DFT results

Q: What does vdW-DF3-opt1 give for triclinic Al4Te4BrClI2 (space group P1)?
A: The hole effective mass m_h* harmonically averaged over directions is 0.615 m₀ and the formation energy referenced to the Cm phases of Al2Te2ClI and Al2Te2BrI is 0.427 meV atom⁻¹.

Q: What does r2SCAN meta-GGA give for tetragonal MgHg2BeTe4 (space group P-4m2)?
A: The hole effective mass m_h* harmonically averaged over directions is 0.205 m₀.

Task: estimate the GGA-PBEsol result for B6P (space group R-3m).
Answer: hole effective mass m_h* harmonically averaged over directions 0.717 m₀

Task: estimate the MS-PBEl result for tetragonal Ba2CdWO6 (space group I4/m) (remark: doubtful).
Answer: hole effective mass m_h* harmonically averaged over directions 1.030 m₀

Q: What does BLYP give for trigonal K3Ta2AsO9 (space group P-3m1)?
A: The hole effective mass m_h* harmonically averaged over directions is 1.387 m₀.

Q: What does GGA-PBEsol give for cubic magnesium hexafluorotitanate (MgTiF6) (space group Fm-3m) (remark: doubtful)?
A: The hole effective mass m_h* harmonically averaged over directions is 3.101 m₀.

Task: estimate the r2SCAN meta-GGA result for HgZn5Te6 (space group C222).
Answer: hole effective mass m_h* harmonically averaged over directions 0.200 m₀

Q: What does r2SCAN meta-GGA give for monoclinic K2PbSSe (space group P21/m)?
A: The hole effective mass m_h* harmonically averaged over directions is 0.889 m₀.

Task: estimate the HISS+SOC result for monoclinic BaLaF5 (space group C2/c) (remark: doubtful).
Answer: hole effective mass m_h* harmonically averaged over directions 2.480 m₀

Task: estimate the rSCAN result for Al5As4Sb (space group I-4m2) (remark: doubtful).
Answer: hole effective mass m_h* harmonically averaged over directions 0.275 m₀

Task: estimate the GGA-PBEsol result for SrPb2Te3 (space group P-3m1).
Answer: hole effective mass m_h* harmonically averaged over directions 0.232 m₀, Hill-averaged shear modulus G_H 23.43 GPa, VRH Young's modulus 59.14 GPa, elastic modulus C11 70.68 GPa and elastic modulus C12 19.59 GPa

Q: What does GLLB-SC give for MgHgS2 (space group Cm) (remark: doubtful)?
A: The hole effective mass m_h* harmonically averaged over directions is 1.294 m₀.

Q: What does EV93 give for tetragonal RbKTe (space group P4/nmm) (remark: doubtful)?
A: The hole effective mass m_h* harmonically averaged over directions is 1.632 m₀.

Task: estimate the GGA-PBEsol result for tetragonal GaAl6Sb7 (space group I-4m2).
Answer: hole effective mass m_h* harmonically averaged over directions 0.175 m₀, Hill-averaged shear modulus G_H 29.37 GPa, VRH Young's modulus 74.47 GPa, elastic modulus C11 98.40 GPa and elastic modulus C12 22.67 GPa

Q: What does HSE06 hybrid DFT give for tetragonal silver metaborate (AgBO2) (space group I-42d) (remark: doubtful)?
A: The hole effective mass m_h* harmonically averaged over directions is 2.036 m₀.

Q: What does TASK give for orthorhombic Zn4SSe2Te (space group Pmm2) (remark: doubtful)?
A: The hole effective mass m_h* harmonically averaged over directions is 0.457 m₀.

Q: What does GGA-PBEsol give for trigonal CsKNaSb (space group P-3m1)?
A: The hole effective mass m_h* harmonically averaged over directions is 0.800 m₀, the Hill-averaged shear modulus G_H is 8.56 GPa, the VRH Young's modulus is 21.06 GPa, the elastic modulus C11 is 28.30 GPa and the elastic modulus C12 is 8.82 GPa.

Q: What does GGA-PBEsol give for hexagonal CsLiS (space group P-6m2) (remark: doubtful)?
A: The hole effective mass m_h* harmonically averaged over directions is 1.408 m₀.

Q: What does GGA-PBEsol give for rhombohedral MgHgZn3S5 (space group R3m)?
A: The hole effective mass m_h* harmonically averaged over directions is 0.453 m₀, the Hill-averaged shear modulus G_H is 24.98 GPa, the VRH Young's modulus is 66.84 GPa, the elastic modulus C11 is 106.2 GPa and the elastic modulus C12 is 49.11 GPa.

Q: What does r2SCAN meta-GGA give for monoclinic RbLiMg3O4 (space group Cm) (remark: doubtful)?
A: The hole effective mass m_h* harmonically averaged over directions is 1.975 m₀.

Task: estimate the r2SCAN meta-GGA result for orthorhombic Al3InP3Sb (space group Pmm2) (remark: doubtful).
Answer: hole effective mass m_h* harmonically averaged over directions 0.368 m₀

Q: What does MGGAC give for orthorhombic HgGePAs (space group I212121)?
A: The hole effective mass m_h* harmonically averaged over directions is 0.131 m₀.

Q: What does TASK give for tetragonal BaInAlTe4 (space group P4/nbm)?
A: The hole effective mass m_h* harmonically averaged over directions is 0.634 m₀.

Q: What does M11-L give for CaSr3S4 (space group P4/mmm)?
A: The hole effective mass m_h* harmonically averaged over directions is 0.646 m₀.